Calculated properties

| Crystal | Symmetry | Method | Mixing energy relative to MoWSe4 and MoWS4 in the P-6m2 structure [meV atom⁻¹] |
|---|---|---|---|
| Mo2SSe7W2 | No. 8 | HSE06+D3(BJ) | 6.533 |